Simulation summary

| compound | space group | case | theory | remark | ¹⁹F isotropic hyperfine interaction A_iso [MHz] | anisotropic hf coupling A_aniso of ¹⁹F (A∥ = A_iso + 2A_aniso) [MHz] | ∫(ρ↑ − ρ↓) dV over the atom's Voronoi cell [electrons] |
|---|---|---|---|---|---|---|---|
| θ-Al2O3 | C2/m | F on O's site next to Mg on Al's site, charge -1, spin 1/2, on the O site with 3 Al at a mean 1.83 Å and the Al site with 6 O at a mean 1.93 Å, about C1 symmetry, nucleus: F with 2 Al at 1.85 to 1.89 Å and 1 Mg at 2.14 Å, part of the defect, 1.89 Å from the atom with the most spin | DD-PBE0 on HSE06 geometries | this charge is never the stable one | 1113 | 56.6 | 0.085 |